First-principles data

Calculations on hexagonal Zr$_6$GaZn in P$\bar{6}$m2, #187 with vdW-DF-cx yield an enthalpy of formation of -0.2 eV per atom.
Calculations on TiRh2 in P63/mmc with GGA-PBEsol yield an enthalpy of formation of -0.7 eV per atom.
Calculations on trigonal In$_5$AlSb$_5$As in P3m1, #156 with r²SCAN yield an enthalpy of formation of -0.3 eV per atom.
With HSE, we obtain for Pb5CdSe3Te3 in P3m1 an enthalpy of formation of -0.5 eV per atom.
Calculations on rhombohedral In$_4$Al$_3$As$_2$Bi$_5$ in R3m, #160 with PET-OMat-S (machine-learned potential) yield an enthalpy of formation of 0.0 eV per atom.
With PET-OMAD-S (machine-learned potential), we obtain for orthorhombic Hg$_2$ZnTe$_3$ in Imm2, #44 an enthalpy of formation of -0.2 eV per atom.
With GGA-PBEsol, we obtain for cubic Li$_6$OTe$_2$ in Fm$\bar{3}$m, #225 an enthalpy of formation of -1.3 eV per atom.
With PET-OMat-S (machine-learned potential), we obtain for tetragonal ZrIr$_2$Ni in P4/mmm, #123 an enthalpy of formation of -0.6 eV per atom.
With r²SCAN, we obtain for orthorhombic Co$_2$RhNi$_3$Zn$_6$ in Immm, #71 an enthalpy of formation of -0.2 eV per atom.
Calculations on ScYN2 in Pmmn with r²SCAN yield an enthalpy of formation of -2.0 eV per atom.
Calculations on MoN2 in P6422 with r²SCAN (remark: doubtful: two programs disagree under PBEsol) yield an enthalpy of formation of -0.1 eV per atom.
Calculations on TaWMo2 in C2/m with AM05 yield an enthalpy of formation of -0.1 eV per atom.
With GGA-PBEsol, we obtain for Y2SiGe3 in C2221 an enthalpy of formation of -0.6 eV per atom.
Calculations on tetragonal YPd$_2$Ag$_4$ in I4/mmm, #139 with r²SCAN yield an enthalpy of formation of -0.2 eV per atom.
Calculations on tetragonal Zr$_2$Pt$_2$GaSb in I$\bar{4}$2d, #122 with r²SCAN yield an enthalpy of formation of -1.1 eV per atom.
With r²SCAN, we obtain for tetragonal LaScSi in I4/mmm, #139 an enthalpy of formation of -0.7 eV per atom.